First-principles data

Q: What does SevenNet-0 (machine-learned potential) give for the (001) face of MnS2 [Pa-3] (film 10.9 angstroms in thickness)?
A: The γ_surf is 0.6 J m⁻².

Q: What does PBEsol give for the (100) surface of Nb2CO2Se [P21] (16.3 Å film)?
A: The γ_surf is 0.4 J m⁻².

Task: estimate the RPBE result for the (010) face of GaAl5P2As4 [Cm] (film 6.0 angstroms in thickness) (remark: doubtful: it includes the strain energy of another functional's geometry).
Answer: γ_surf 0.8 J m⁻²

Q: What does PET-OMat-S (machine-learned potential) give for the (100) face of NiCu6 [C2/m] (film 8.4 angstroms in thickness)?
A: The γ_surf is 1.7 J m⁻².

Task: estimate the r2SCAN result for the (110) face of ordered Ta0.5Nb0.5Ru [P4/mmm] (film 6.4 angstroms in thickness).
Answer: γ_surf 2.6 J m⁻²

Task: estimate the r2SCAN result for the (010) face of orthorhombic InS [Pnnm] (film 16.0 angstroms in thickness).
Answer: γ_surf 1.0 J m⁻²

Q: What does PET-MAD-S 1.6 (machine-learned potential) give for the (11-20) face of NbVN2 [P-6m2] (film 7.2 angstroms in thickness)?
A: The γ_surf is 3.2 J m⁻².

Q: What does PET-OMat-S (machine-learned potential) give for the (11-20) face of Ga2S3 [R-3] (film 12.4 angstroms in thickness) (remark: doubtful: the cells may differ in a second way, such as a distortion that only some of them made, so their differences needn't come from the stated change)?
A: The γ_surf is -0.3 J m⁻².

Task: estimate the PBE result for the (010) face of PtNiGe2 [P2_1/c] (film 11.9 angstroms in thickness) (remark: doubtful: it includes the strain energy of another functional's geometry).
Answer: γ_surf 0.9 J m⁻²

Q: What does PBEsol give for the (001) surface of CoB [Pnma] (5.8 Å film)?
A: The γ_surf is 3.5 J m⁻².

Q: What does PBEsol give for the (001) face of CaC2-type BaO2 (film 13.7 angstroms in thickness)?
A: The γ_surf is 0.3 J m⁻².

Q: What does PBE give for the (100) surface of HfGeO4 [Cmmm] (6.5 Å film)?
A: The γ_surf is 0.6 J m⁻².

Task: estimate the PBE result for the (100) surface of HfWO4 [Cmmm] (10.2 Å film).
Answer: γ_surf 1.0 J m⁻²

Q: What does PET-OMat-S (machine-learned potential) give for the (010) face of ordered PbS0.8Se0.2 [Immm] (film 11.9 angstroms in thickness)?
A: The γ_surf is 0.1 J m⁻².

Q: What does PET-OMAD-S (machine-learned potential) give for the (11-20) face of SrMgCuSb2 [P3m1] (film 6.7 angstroms in thickness)?
A: The γ_surf is 0.5 J m⁻².

Q: What does PBEsol give for the (10-10) face of wurtzite AlP (film 16.7 angstroms in thickness)?
A: The γ_surf is 0.9 J m⁻².